First-principles data

Q: What does scalar-relativistic LDA give for the Cl + Tc system (two neutral atoms in free space) (lowest electronic state found, head-on collision, by centre-of-mass energy) (remark: not checked against measurements)?
A: The minimum interatomic separation R_min in a collision at 1 eV is 1.639 angstrom, the minimum interatomic separation R_min in a collision at 3 eV is 1.584 angstrom, the minimum interatomic separation R_min in a collision at 10 eV is 1.454 angstrom, the minimum interatomic separation R_min in a collision at 30 eV is 1.258 angstrom, the minimum interatomic separation R_min in a collision at 100 eV is 1.012 angstrom and the minimum interatomic separation R_min in a collision at 300 eV is 0.791 angstrom.

Task: estimate the r2SCAN-D4//PBE0-D3(BJ) result for the gas-phase reaction SiH3(SiCl3) → SiH3 + SiCl3.
Answer: bond dissociation enthalpy at 298 K 296.7 kJ/mol

Task: estimate the HSE06 result for a free-standing 1T-PtSe2 monolayer with one Pt atom replaced by vanadium (remark: such sites, shapes and spins missed their lab check).
Answer: d_min(V–Se) in charge state +1 2.35 angstrom, net Bader charge of V in the +1 charge state 1.44 e, overall spin moment when the charge is 0 1 Bohr magnetons, d_min(V–Se) in charge state 0 2.39 angstrom, net Bader charge of V in the 0 charge state 1.49 e and overall spin moment when the charge is -1 2 Bohr magnetons

Task: estimate the rev-vdW-DF2 result for Fe_i (intralayer) in free-standing monolayer 2H-MoS2 (remark: the same atoms are lower as another defect; such values missed their lab check).
Answer: charge-state transition level (2+/+) referenced to the VBM -0.48 eV, charge-state transition level (2+/+) under the CBM 2.21 eV and ε(+2/+1) − E_vac -6.64 eV

Q: What does HSE06 on r2SCAN+rVV10 geometries give for a free-standing (001) slab of polar orthorhombic (Pca21) HfO2 with 6 cation layers (polar axis c, with 1 × (O replaced by NH) on each face per 26 Å² cell, faces named by its polarization as cut) (remark: not checked against measurements; the film left that phase as it relaxed, and what it became depends on the search; sensitive to the arrangement of H; the k-mesh can miss a band edge)?
A: The ionization potential (IP) on the positive-polarization side is 6.23 eV, the ionization energy (IE) at the face with negative polarization charge is 6.23 eV, the electron affinity of the positive polar surface is 1.99 eV, the electron affinity (negative polarization face) is 2.00 eV and the calculated Eg (counting any surface states) is 4.23 eV.

Q: What does DD-PBE0 give for low-density amorphous InGaZnO4 (5.53 g/cm³) containing one interstitial O2 molecule (Fermi level at the conduction band minimum, against O2 gas) (remark: a learned potential made the glass; not checked against measurements, and a related check on crystals missed; without dispersion)?
A: The SD of E_f over sites next to voids (q = 0) is 0.33 eV, the SD of E_f over sites next to voids (q = -1) is 0.33 eV and the SD of E_f over sites next to voids (q = -2) is 0.42 eV.

Q: What does r2SCAN + dilute-defect thermodynamics give for off-center Si on La's site in tetragonal lanthanum silicide (LaSi2) (space group I41/amd, no. 141) (remark: not checked against measurements)?
A: The effective energy of formation of the defect at low temperature, stoichiometric crystal is 1.52 eV.

Q: What does transition-state theory on optB88-vdW//r2SCAN+rVV10 give for the reaction O-H* + RuCp2 → O-Ru(C5H5)* + CpH (RuCp2 = bis(cyclopentadienyl)ruthenium) on wurtzite CoO(0001) with 5.7 bridging OH per nm² (a model of cobalt's native oxide) (1.40 nm² cell, gas at 10 Pa) (remark: r2SCAN+rVV10 missed its lab check on sticking probabilities; this method nearly closes the oxide's gap; with estimated vibrations)?
A: The log10 of the surface reaction rate constant relative to the adsorbed state, k in s⁻¹, T = 250 °C is -2.0.

Q: What does RPBE//r2SCAN+rVV10 give for the etch step (*Si)3Si• + BCl3(g) → (*Si)3SiCl + BCl2(g) (the dangling bond taking Cl from BCl3) on Si(111) whose top-layer Si atoms each carry one F (1.15 nm² cell) (remark: r2SCAN+rVV10 missed its lab check on barriers; semilocal DFT tends to lower or remove radicals' barriers)?
A: The intrinsic activation energy (relative to the adsorbed reactant) is 1.08 eV, the ΔETS (relative to the separated reactants) is 1.21 eV, the backward barrier from the adsorbed product state is 0.08 eV and the overall barrier including desorption (largest rise from any state to a later one) is 1.21 eV.

Task: estimate the LAK on r2SCAN geometries result for an H atom (neighbours Zn at 1.71 Å (which has 3 O), Zn at 1.71 Å (3 O); nearest O at 2.83 and 2.86 Å) at an O vacancy holding two H (charge +2; as one H on metal and a hydroxyl; the missing O was bonded to 1 Ga and 3 Zn; nearest metals Zn at 1.8 Å, Zn at 1.9 Å, Zn at 2.1 Å, Ga at 2.4 Å and In at 3.4 Å) in amorphous In-Ga-Zn oxide (In:Ga:Zn = 1:2:1) (remark: such values missed their lab check, which had only other elements; a learned potential made the glass).
Answer: ²H quadrupole coupling constant C_Q 0.047 MHz and asymmetry parameter of the nuclear quadrupole interaction 0.75

Task: estimate the ωB97X-D3(BJ) result for gaseous NiF(dmap)⁺ (doublet, cation of: (1-dimethylamino-2-propoxo)fluoronickel).
Answer: net atomic charge of nickel in the Hirshfeld scheme 0.56 e, net atomic charge of fluorine in the Hirshfeld scheme -0.25 e, Hirshfeld charge on the 1-dimethylamino-2-propoxo ligand 0.68 e, Ni Hirshfeld spin population 0.72, F Hirshfeld spin population 0.07 and Hirshfeld spin population on the 1-dimethylamino-2-propoxo ligand 0.21

Q: What does PBEsol ΔSCF on r2SCAN+rVV10 geometries give for an O atom (in O3Ru; bonded to Ru, and to 2 Ni of the surface) of reacted RuO4 (split into O3Ru (on Ni and Si) and O (on Si)) on bare (010) surface of NiSi (space group Pnma, b < a and b < c) (coverage 0.89 per nm²) (remark: not checked against measurements; the thin slab distorts; the surface is metastable, as it has a lower form; other products may be lower)?
A: The O 1s CLS vs. Ru-bonded O in gas-phase RuO4 (WF of the adsorbate-free surface added) is -4.67 eV.

Task: estimate the r2SCAN-D4//ωB97X-D3(BJ) result for an intermediate in the gas-phase ligand-exchange reaction NbBr5 + AlCl3 → NbBr4Cl + AlBrCl2 (singlet, with both the old and the new bonds) (remark: not checked against measurements).
Answer: H(298 K) − ΣH(free reactants, 298 K) -86.6 kJ/mol

Q: What does ωB97M-V//ωB97X-D3(BJ) give for the oxidative addition reaction Pt(CH2CHCH2)2 + NH3 → PtH(CH2CHCH2)2(NH2) in the gas phase (remark: this method missed its lab check on transition metals' reaction enthalpies)?
A: The enthalpy of reaction at 298 K is 129.5 kJ/mol, the ΔG of reaction at 100 °C and 1 bar is 184.0 kJ/mol, the ΔG of reaction at 200 °C and 1 bar is 198.4 kJ/mol, the ΔG of reaction at 300 °C and 1 bar is 212.6 kJ/mol and the ΔG of reaction at 400 °C and 1 bar is 226.6 kJ/mol.

Task: estimate the r2SCAN result for an O vacancy holding two H (charge +1; as two H on metals; the missing O was bonded to 2 Ga and 2 Zn; nearest metals Ga at 2.2 Å, Zn at 2.4 Å, Ga at 2.4 Å, Zn at 2.6 Å and Ga at 3.6 Å) in amorphous Ga-Zn-O with Ga:Zn = 2:1 (remark: not checked against measurements; a learned potential made the glass; this form is never the stable one in HSE06).
Answer: root-mean-square width of the entire electron spin resonance spectrum arising from indium, gallium and hydrogen hyperfine interactions 16.7 mT, residual In, Ga and H hyperfine-induced ESR width without the dominant nucleus (SD of the full spectrum about its centre) 6.5 mT and fractional spin participation ratio in a supercell of approximately 170 atoms 0.037

Q: What does r2SCAN on HSE06 geometries give for oxygen incorporated on the arsenic sublattice (O_As) in zinc blende GaAs (charge 0, spin 1/2, about C3v symmetry, nucleus: Ga with 4 As at 2.45 to 2.46 Å, 4.05 Å from the atom with the most spin, mean of 3 alike) (remark: this charge is never the stable one; the isotropic part lacks core polarization; in a test radical the isotropic part was over 25% off the all-electron value)?
A: The Fermi contact term for ⁶⁹Ga is 125 MHz and the Ga-69 dipolar hyperfine constant A_dip (A∥ = A_iso + 2A_dip) is 5.99 MHz.

Task: estimate the harmonic transition-state theory on rev-vdW-DF2 result for the process Mo(NH)Cl(a) → Mo(HCl)N(a) on a β-Mo2N(001) slab terminated by Mo/N (remark: this method missed its lab check on barriers; a lower path, on which other bonds change too, may exist; a much lower path may exist).
Answer: log10 k_fwd (s⁻¹) at 200 °C -18.4, log10 k_fwd (s⁻¹) at 300 °C -12.7, log10 k_fwd (s⁻¹) at 400 °C -8.7 and log10 kb(300 °C) in s⁻¹, backward reaction 6.6

Q: What does ωB97M-V//ωB97X-D3(BJ) give for the gas-phase dissociation GaF3(OMe2)⁺ (in loosely held pieces) → GaF3 + Me2O⁺ (remark: not checked against measurements)?
A: The dissociation energy D_0 is 0.35 eV.

Task: estimate the LAK on r2SCAN geometries result for 4H-SiC:P (P63mc, [P] = 3.0×10²¹ cm⁻³, 6.25% of Si sites) (periodic array of neutral dopants, site beside 4 C (quasi-cubic), at the undoped r2SCAN lattice, site symmetry 3m, no spin-orbit coupling) (remark: the same calculation in HSE06 missed its lab check; another form is close in energy, and other methods may prefer it).
Answer: calculated doped-minus-undoped band gap difference using the host-like band edges -0.089 eV

Task: estimate the r2SCAN+rVV10 result for a full inhibitor layer of trimethoxy(propyl)silane (bound by Si(nPr)(OMe)3 + H* → SiC5H13O2* + CH4O) on β-Si3N4(0001) with 6.0 OH and 6.0 NH per nm² (1.50 nm² cell, 2.0 molecules per nm²) (remark: the slab has a lower form; this layer may not form).
Answer: largest gap diameter with the least tightly bound molecule missing 5.3 angstrom, projected vdW area of the molecules per unit surface area, overlaps counted once 0.93, maximum pinhole diameter 1.1 angstrom and mean height of the topmost atoms of the molecules above the surface 4.2 angstrom

Task: estimate the r2SCAN on r2SCAN+rVV10 geometries result for intact adsorbed HCOOH on bare (101) surface of anatase TiO2 (coverage 0.86 per nm²).
Answer: adsorbate-induced vacuum level shift relative to the adsorbate-free surface -0.45 eV

Q: What does PBEsol give for an anatase-type TiO2–SiO2 superlattice with (001) stacking (1 and 1 cation planes in turn, stress-free, space group I-4m2, the ideal anatase cell's axes a ≤ b) (remark: not checked against measurements)?
A: The cell parameter a is 3.596 angstrom, the unit-cell edge length b is 3.596 angstrom, the c lattice parameter is 9.320 angstrom and the cell volume per formula unit is 30.13 Å^3.

Task: estimate the harmonic transition-state theory on RPBE//rev-vdW-DF2 result for Rh(111): cyclo[CH2CH2CH2CH2CH2CH2CH2CH2]* → cyclo[CH2CH2CH2CH2CH2CH2CH2CH]* + H*.
Answer: log10 of the reverse rate coefficient in s⁻¹ per surface site at 300 °C, for unit coverages of the reacting species 10.4 and log10 of the probability of reaction per surface impingement from the gas at 300 °C -14.9

Q: What does RPBE ΔSCF on r2SCAN+rVV10 geometries give for a surface Si atom (bonded to 2 Si and 2 Ti, and to O of the adsorbate; 0.1 Å below the adsorbate-free surface's top heavy atom) beside reacted O2 (split into 2 × O (on Si and Ti)) on pristine (001) facet of C54-type TiSi2 (coverage 0.64 per nm²) (remark: its lab check passed, but had no case like this; the thin slab distorts; the surface is metastable, as it has a lower form; other products may be lower)?
A: The BE(Si 2p3/2) relative to the Fermi edge with single-line experimental calibration is 99.84 eV and the ΔBE(Si 2p3/2) vs. the substrate peak is 0.76 eV.

Q: What does r2SCAN on r2SCAN+rVV10 geometries give for a free-standing ZrO2 slab (parent phase: monoclinic P21/c, orientation: (100), cation layers: 6) (with 1 HF taken up on each face per 28 Å² cell) (remark: not checked against measurements)?
A: The surface energy γ (mean of both faces, relative to the crystal and free HF at 0 K) is 0.43 J m-2, the energy above the monoclinic bulk (space group P21/c), with HF referenced to the free molecule at 0 K is 123.0 meV per cation and the E_ads per HF on the clean slab (negative if exothermic) is -2.254 eV.

Task: estimate the rev-vdW-DF2 result for the reaction CN* → C* + N* on Ru(0001) (remark: this method missed its lab check; the barrier may be too low, as DFT didn't follow the whole path).
Answer: activation energy from the adsorbed reactant 1.36 eV

Q: What does r2SCAN+rVV10 give for atomic Cl adsorbed on 4H-SiC(0001), with one H on each top Si atom (coverage 1.02 per nm²) (remark: not checked against measurements; at best metastable, as a reacted form is lower in r2SCAN+rVV10; a bond of the surface opens)?
A: The E_ads (negative for stable adsorption) is 0.01 eV and the ΔE_ads relative to ½ Cl2(g) is 1.32 eV.

Q: What does r2SCAN give for an O atom (neighbours Ga at 1.82 Å (which has 4 O), In at 2.08 Å (6 O), In at 2.14 Å (6 O)) in amorphous InGaZnO_x (In/Ga/Zn molar ratio 3/2/1) (defect-free, quenched sample 1) (remark: not checked against measurements; a learned potential made the glass)?
A: The initial-state ΔBE(O 1s) vs. the O mean in the defect-free film is -0.28 eV.

Q: What does r2SCAN on HSE06 geometries give for Co on Ga's site in beta-Ga2O3 (space group C2/m) (charge +1, spin 1/2, on the Ga site with 6 O at a mean 2.00 Å, about Cs symmetry, nucleus: Ga with 4 O at 1.82 to 1.90 Å, 3.3 Å from the atom with the most spin)?
A: The ⁶⁹Ga quadrupole coupling constant is 17.2 MHz and the atomic spin population (Voronoi partitioning) is 0.002 electrons.

Task: estimate the r2SCAN+rVV10 result for a free-standing (011) slab of polar orthorhombic (Pca21) Hf0.5Zr0.5O2 with 8 cation layers (polar axis c, Hf and Zr in alternate planes, with 2 H2O taken up on each face and 1 × (H⁺ taken off on the positive face and H⁺ added on the negative face) per 37 Å² cell) (remark: not checked against measurements).
Answer: average M–O_3c bond length on the positive polar face 2.10 angstrom, average q_Bader of O bound to 3 cations (P+ face) -1.30 e, d_avg(OH–cation) for 1-coordinate OH at the positive polar surface 1.96 angstrom, average Bader charge qB of OH attached to 1 cation on the positively polarised face -0.64 e, mean distance from OH to its 2 neighboring cations at the surface with positive polarization charge 2.19 angstrom and mean Bader charge on OH bonded to 2 cations at the positive polar face -0.70 e

Q: What does LC-ωPBE-D3(BJ)/SMD//B3LYP-D4 give for the aqueous cleavage of the Ge-Ge bond of GeH2(GeH3)-GeH3 (a cluster model of germanium) by HF with acetic acid (3 further explicit waters, etchant at 1 mol/L, its parts already together, direct path with no adduct) (remark: this method missed its lab check)?
A: The complexation free energy at 25 °C (reactant complex minus separated reactants) is 24.6 kJ/mol, the relative free energy of the TS (Ge-F formation, Ge-Ge cleavage and 2 H transfers, separated reactants = 0, 25 °C) is 165.7 kJ/mol and the ΔG(separated reactants → product complex) at 25 °C is 36.9 kJ/mol.

Q: What does transition-state theory with Eckart tunneling on ωB97M-V//ωB97X-D3(BJ) give for the gas-phase ligand exchange MoF6 + SiH2Cl2 → MoHF5 + SiHCl2F (remark: not checked against measurements)?
A: The log₁₀ of the second-order rate constant (cm³ molecule⁻¹ s⁻¹) in the infinite-pressure limit at 100 °C is -27.0, the log₁₀ of the second-order rate constant (cm³ molecule⁻¹ s⁻¹) in the infinite-pressure limit at 200 °C is -24.4, the log₁₀ of the second-order rate constant (cm³ molecule⁻¹ s⁻¹) in the infinite-pressure limit at 300 °C is -22.8 and the log₁₀ of the second-order rate constant (cm³ molecule⁻¹ s⁻¹) in the infinite-pressure limit at 400 °C is -21.5.